isolated neutral In–Sn atom pair, lowest-energy electronic solution found, classical scattering integral over the repulsive part of the pair potential, energy as ECM by scalar-relativistic PBE0 (remark: not checked against measurements) -> momentum-transport cross section for collisions at 100 eV 5.44 Å², momentum-transport cross section for collisions at 300 eV 3.58 Å², momentum-transport cross section for collisions at 1000 eV 2.02 Å², momentum-transport cross section for collisions at 3000 eV 1.10 Å²
isolated neutral B–Tl atom pair, lowest-energy electronic solution found, classical scattering integral over the repulsive part of the pair potential, energy as ECM by scalar-relativistic Hartree-Fock (remark: not checked against measurements) -> momentum-transport cross section for collisions at 100 eV 2.84 Å², momentum-transport cross section for collisions at 300 eV 1.63 Å², momentum-transport cross section for collisions at 1000 eV 0.789 Å², momentum-transport cross section for collisions at 3000 eV 0.355 Å²
isolated neutral Sn–Ta atom pair, lowest-energy electronic solution found, classical scattering integral over the repulsive part of the pair potential, energy as ECM by scalar-relativistic MP2 (remark: not checked against measurements; less sure, as one determinant describes the pair poorly) -> momentum-transport cross section for collisions at 100 eV 5.52 Å²
isolated neutral C–K atom pair, lowest-energy electronic solution found, classical scattering integral over the repulsive part of the pair potential, energy as ECM by scalar-relativistic LDA (remark: not checked against measurements) -> momentum-transport cross section for collisions at 100 eV 2.02 Å², momentum-transport cross section for collisions at 300 eV 1.11 Å², momentum-transport cross section for collisions at 1000 eV 0.448 Å², momentum-transport cross section for collisions at 3000 eV 0.173 Å²
isolated neutral Li–Cd atom pair, lowest-energy electronic solution found, classical scattering integral over the repulsive part of the pair potential, energy as ECM by scalar-relativistic ωB97M-V (remark: not checked against measurements) -> momentum-transport cross section for collisions at 100 eV 2.12 Å², momentum-transport cross section for collisions at 300 eV 1.09 Å², momentum-transport cross section for collisions at 1000 eV 0.464 Å², momentum-transport cross section for collisions at 3000 eV 0.186 Å²
isolated neutral Ga–In atom pair, lowest-energy electronic solution found, classical scattering integral over the repulsive part of the pair potential, energy as ECM by scalar-relativistic r2SCAN (remark: not checked against measurements) -> momentum-transport cross section for collisions at 100 eV 4.46 Å², momentum-transport cross section for collisions at 300 eV 2.88 Å², momentum-transport cross section for collisions at 1000 eV 1.57 Å², momentum-transport cross section for collisions at 3000 eV 0.829 Å²
isolated neutral Se–Nb atom pair, lowest-energy electronic solution found, classical scattering integral over the repulsive part of the pair potential, energy as ECM by scalar-relativistic r2SCAN (remark: not checked against measurements) -> momentum-transport cross section for collisions at 100 eV 4.63 Å², momentum-transport cross section for collisions at 300 eV 2.87 Å², momentum-transport cross section for collisions at 1000 eV 1.51 Å², momentum-transport cross section for collisions at 3000 eV 0.809 Å²
an isolated pair of neutral Li and N atoms, lowest electronic state found, classical scattering by the repulsive part of the potential, by centre-of-mass energy by scalar-relativistic MP2 (remark: not checked against measurements) -> momentum-transport cross section for collisions at 100 eV 0.744 Å², momentum-transport cross section for collisions at 300 eV 0.332 Å², momentum-transport cross section for collisions at 1000 eV 0.112 Å², momentum-transport cross section for collisions at 3000 eV 0.0307 Å²
an isolated pair of neutral C and Cs atoms, lowest electronic state found, classical scattering by the repulsive part of the potential, by centre-of-mass energy by scalar-relativistic ωB97M-V (remark: not checked against measurements) -> momentum-transport cross section for collisions at 100 eV 3.15 Å², momentum-transport cross section for collisions at 300 eV 1.76 Å², momentum-transport cross section for collisions at 1000 eV 0.813 Å², momentum-transport cross section for collisions at 3000 eV 0.351 Å²
isolated neutral F–Sc atom pair, lowest-energy electronic solution found, classical scattering integral over the repulsive part of the pair potential, energy as ECM by scalar-relativistic ωB97M-V (remark: not checked against measurements) -> momentum-transport cross section for collisions at 100 eV 2.19 Å², momentum-transport cross section for collisions at 300 eV 1.27 Å², momentum-transport cross section for collisions at 1000 eV 0.613 Å², momentum-transport cross section for collisions at 3000 eV 0.249 Å²
an isolated pair of neutral Ne and Sc atoms, lowest electronic state found, classical scattering by the repulsive part of the potential, by centre-of-mass energy by scalar-relativistic MP2 (remark: not checked against measurements) -> momentum-transport cross section for collisions at 100 eV 2.59 Å², momentum-transport cross section for collisions at 300 eV 1.38 Å², momentum-transport cross section for collisions at 1000 eV 0.654 Å², momentum-transport cross section for collisions at 3000 eV 0.271 Å²
isolated neutral Cd–Te atom pair, lowest-energy electronic solution found, classical scattering integral over the repulsive part of the pair potential, energy as ECM by scalar-relativistic CCSD(T) (remark: not checked against measurements; less sure, as one determinant describes the pair poorly) -> momentum-transport cross section for collisions at 300 eV 3.59 Å², momentum-transport cross section for collisions at 1000 eV 2.05 Å²
isolated neutral Ar–Cs atom pair, lowest-energy electronic solution found, classical scattering integral over the repulsive part of the pair potential, energy as ECM by scalar-relativistic Hartree-Fock (remark: not checked against measurements) -> momentum-transport cross section for collisions at 100 eV 5.44 Å², momentum-transport cross section for collisions at 300 eV 3.07 Å², momentum-transport cross section for collisions at 1000 eV 1.47 Å², momentum-transport cross section for collisions at 3000 eV 0.705 Å²
an isolated pair of neutral Si and Bi atoms, lowest electronic state found, classical scattering by the repulsive part of the potential, by centre-of-mass energy by scalar-relativistic LDA (remark: not checked against measurements) -> momentum-transport cross section for collisions at 100 eV 4.30 Å², momentum-transport cross section for collisions at 300 eV 2.64 Å², momentum-transport cross section for collisions at 1000 eV 1.41 Å², momentum-transport cross section for collisions at 3000 eV 0.704 Å²
isolated neutral Sc–In atom pair, lowest-energy electronic solution found, classical scattering integral over the repulsive part of the pair potential, energy as ECM by scalar-relativistic Hartree-Fock (remark: not checked against measurements) -> momentum-transport cross section for collisions at 100 eV 4.62 Å², momentum-transport cross section for collisions at 300 eV 2.70 Å², momentum-transport cross section for collisions at 1000 eV 1.41 Å², momentum-transport cross section for collisions at 3000 eV 0.716 Å²
isolated neutral Sr–Y atom pair, lowest-energy electronic solution found, classical scattering integral over the repulsive part of the pair potential, energy as ECM by scalar-relativistic Hartree-Fock (remark: not checked against measurements) -> momentum-transport cross section for collisions at 100 eV 5.34 Å², momentum-transport cross section for collisions at 300 eV 3.18 Å², momentum-transport cross section for collisions at 1000 eV 1.63 Å², momentum-transport cross section for collisions at 3000 eV 0.842 Å²
pair of neutral Be atoms in vacuum, lowest-energy electronic solution found, classical scattering integral over the repulsive part of the pair potential, energy as ECM by scalar-relativistic LDA (remark: not checked against measurements) -> momentum-transport cross section for collisions at 100 eV 0.800 Å², momentum-transport cross section for collisions at 300 eV 0.323 Å², momentum-transport cross section for collisions at 1000 eV 0.0933 Å², momentum-transport cross section for collisions at 3000 eV 0.0228 Å²
isolated neutral O–Na atom pair, lowest-energy electronic solution found, classical scattering integral over the repulsive part of the pair potential, energy as ECM by scalar-relativistic PBE0 (remark: not checked against measurements) -> momentum-transport cross section for collisions at 100 eV 1.66 Å², momentum-transport cross section for collisions at 300 eV 0.867 Å², momentum-transport cross section for collisions at 1000 eV 0.379 Å², momentum-transport cross section for collisions at 3000 eV 0.140 Å²
isolated neutral Ar–Nb atom pair, lowest-energy electronic solution found, classical scattering integral over the repulsive part of the pair potential, energy as ECM by scalar-relativistic LDA (remark: not checked against measurements) -> momentum-transport cross section for collisions at 100 eV 4.10 Å², momentum-transport cross section for collisions at 300 eV 2.46 Å², momentum-transport cross section for collisions at 1000 eV 1.24 Å², momentum-transport cross section for collisions at 3000 eV 0.596 Å²
isolated neutral Li–Pb atom pair, lowest-energy electronic solution found, classical scattering integral over the repulsive part of the pair potential, energy as ECM by scalar-relativistic LDA (remark: not checked against measurements) -> momentum-transport cross section for collisions at 100 eV 2.42 Å², momentum-transport cross section for collisions at 300 eV 1.30 Å², momentum-transport cross section for collisions at 1000 eV 0.572 Å², momentum-transport cross section for collisions at 3000 eV 0.240 Å²
isolated neutral F–Cr atom pair, lowest-energy electronic solution found, classical scattering integral over the repulsive part of the pair potential, energy as ECM by scalar-relativistic MP2 (remark: not checked against measurements; less sure, as one determinant describes the pair poorly) -> momentum-transport cross section for collisions at 3000 eV 0.266 Å²
isolated neutral He–Cd atom pair, lowest-energy electronic solution found, classical scattering integral over the repulsive part of the pair potential, energy as ECM by scalar-relativistic Hartree-Fock (remark: not checked against measurements) -> momentum-transport cross section for collisions at 100 eV 1.70 Å², momentum-transport cross section for collisions at 300 eV 0.831 Å², momentum-transport cross section for collisions at 1000 eV 0.347 Å², momentum-transport cross section for collisions at 3000 eV 0.127 Å²
an isolated pair of neutral N and Xe atoms, lowest electronic state found, classical scattering by the repulsive part of the potential, by centre-of-mass energy by scalar-relativistic CCSD(T) (remark: not checked against measurements) -> momentum-transport cross section for collisions at 100 eV 3.21 Å², momentum-transport cross section for collisions at 300 eV 1.85 Å², momentum-transport cross section for collisions at 1000 eV 0.876 Å², momentum-transport cross section for collisions at 3000 eV 0.389 Å²
isolated neutral Si–Te atom pair, lowest-energy electronic solution found, classical scattering integral over the repulsive part of the pair potential, energy as ECM by scalar-relativistic PBE0 (remark: not checked against measurements) -> momentum-transport cross section for collisions at 100 eV 4.16 Å², momentum-transport cross section for collisions at 300 eV 2.45 Å², momentum-transport cross section for collisions at 1000 eV 1.26 Å², momentum-transport cross section for collisions at 3000 eV 0.597 Å²